When La3LuBiSb3 (lanthanum lutetium bismuth antimonide) (Amm2, No. 38) is calculated with HSE, the calculated band gap is 0.00 eV.

When ZrTi2Pd5 (Imm2) is calculated with optPBE-vdW, the calculated band gap is 0.00 eV.

We ran MS2 on Al3B3Sb4As2 (P3m1) and found that its density of states within about 0.4 eV of the Fermi level is 0.085 states/eV per atom.

We ran MS1 on Ruddlesden-Popper CoLa2O4 (I4/mmm, No. 139) (remark: doubtful: it includes the strain energy of another functional's geometry) and found that its energy of formation is -2.86 eV per atom.

We ran GGA-PBEsol on Ta2Nb4As3Bi3 (Cm) (+3% biaxial strain in the (100) plane, other dimensions held) and found that its calculated band gap is 0.00 eV.

When ZrRuCoGe (zirconium ruthenium cobalt germanide) (F-43m, No. 216) is calculated with RPA@PBEsol (remark: doubtful: it includes the strain energy of another functional's geometry), the energy of formation is -0.44 eV per atom.

We ran PBEsol+DMFT on Fe3CoAl4 intermetallic (P4/mmm, No. 123) (at 2 GPa) and found that its largest lasting moment of a d shell in the paramagnet is 0.586 μB, its largest instantaneous moment of a d shell is 1.718 μB and its mass enhancement of the quasiparticles is 1.664.

We ran r²SCAN on LiNbCoAl intermetallic (F-43m, No. 216) (ε_[110] = -1.6%, uniaxial) and found that its volume is 12.8 Å³ per atom.

We ran HSE on AlLaO6P2 (R-3m, No. 166) (at 10 GPa) and found that its mean electron mass is 0.57 electron masses.

When AgBaCuO4Sr (Pmmm, No. 47) (+2.4% shear deformation between [100] and [001]) is calculated with LDA, the calculated band gap is 0.00 eV.

We ran SevenNet-0 (machine-learned potential) on BeCdZn2TeSe3 (Pm) and found that its lowest optical phonon at the zone centre (negative if imaginary) is 12.19 cm⁻¹.

We ran PET-OMAD-S (machine-learned potential) on SrN6 (P21/m) (+1.5% uniaxial strain along [100], other dimensions held) and found that its energy relative to the unstrained cell is 0.795 meV/atom and its uniaxial stress, positive in tension is 1.167 GPa.

We ran mBEEF on Al2Ga2S5Se (C2) and found that its energy of formation is -0.78 eV per atom.

When Ag2CdCs2MgS4 (C222, No. 21) is calculated with SevenNet-0+D3(BJ) (machine-learned potential), the volume is 27.0 Å³ per atom.

We ran TASK on At2ClLa (R3m, No. 160) ((0001)-plane biaxial strain: +1%) and found that its calculated band gap is 2.69 eV.

When Mo2Fe3Co intermetallic (P6_3/mmc, No. 194) is calculated with GGA-PBEsol, the density of states within about 0.4 eV of the Fermi level is 1.249 states/eV per atom, the spin polarisation near the Fermi level is 14.27 % and the largest spin moment on one atom is 1.122 μB.

We ran rev-vdW-DF2 on CSe2 (P63/mmc) and found that its density of states within about 0.2 eV of the Fermi level is 0.622 states/eV per atom and its energy relative to the R-3c structure is 779.6 meV/atom.

When ErOs2 intermetallic (Fd-3m, No. 227) is calculated with HSE, the calculated band gap is 0.00 eV.

We ran GGA-PBEsol on SrMoO3 (Imma) (+1.5% uniaxial strain along [001], other dimensions held) and found that its energy relative to the unstrained cell is 2.630 meV/atom and its uniaxial stress, positive in tension is 4.430 GPa.

When MgCd2ZnTe4 (magnesium cadmium zinc telluride) (P-42m, No. 111) is calculated with GGA-PBEsol, the energy of formation is -0.48 eV per atom.

When elpasolite Cs2KAlF6 (Fm-3m) is calculated with GGA-PBEsol, the mean electron mass is 0.44 electron masses.

When Ga5P2As3 (I-4m2) is calculated with r²SCAN, the energy of formation is -0.47 eV per atom.

We ran r²SCAN on CoCuBi3 intermetallic (P6_3mc, No. 186) and found that its density is 10.94 g/cm³, its mean distance to the nearest neighbour is 2.714 Å, its lattice constant a is 4.445 Å, its lattice constant c is 13.30 Å and its mean distance from the Bi site to its first shell of neighbours is 2.820 Å.

When GaAl2BN4 (Imm2) is calculated with MS2, the calculated smallest direct gap is 2.913 eV.